Q: What does r2SCAN give for FePt3B2 (space group Fmm2) (on the lattice of FeNi3B2)?
A: The net magnetic moment is 0.34 μB per atom.

Q: What does PBEsol give for V2Ta (space group P-3m1) (using the V2W cell parameters)?
A: The resistivity from phonons at 300 K (in the basal plane) is 28.89 μΩ cm, the resistivity from phonons at 300 K (along c) is 24.34 μΩ cm, the electron-phonon coupling constant λ is 1.212 and the electrons' mean free path at 300 K is 1.920 nm.

Q: What does r2SCAN give for ZnHg2S3 (space group Cc)?
A: The formation energy is -0.48 eV per atom.

Task: estimate the HSE06 result for Cu2HgPbS4 (space group I-42m) (remark: without LO-TO splitting).
Answer: highest zone-center phonon frequency 317 cm⁻¹

Q: What does r2SCAN give for Zr2Al3Ge (space group Pmm2)?
A: The volume is 18.1 Å³ per atom.

Task: estimate the r2SCAN+D3(BJ)+SOC result for AgInI4 (space group I-4) (3 GPa).
Answer: volume 34.7 Å³ per atom

Q: What does r2SCAN give for SrHfP2O8 (space group P-3m1)?
A: The volume is 13.9 Å³ per atom.

Task: estimate the PBEsol result for RbInSbH (space group P3m1).
Answer: formation energy -0.28 eV per atom

Q: What does HSE06 give for Sr4CaTe5 (space group I4/mmm)?
A: The lattice constant a is 4.697 Å, the lattice constant c is 33.14 Å, the density is 4.672 g/cm³ and the mean distance to the nearest neighbour is 3.279 Å.

Q: What does LDA give for V4WC4 (space group I4/m)?
A: The calculated band gap is 0.00 eV.

Task: estimate the r2SCAN result for Zr4Si3GeTe2Se2 (space group Fmm2).
Answer: highest zone-centre vibration of the computed cell 333.6 cm⁻¹ and energy of mixing from Zr2Si2TeSe and Zr2Ge2TeSe in the P4mm structure 2.601 meV/atom

Q: What does PBEsol give for RbAu2PSe4 (space group I222) (1.5 GPa)?
A: The volume is 26.0 Å³ per atom.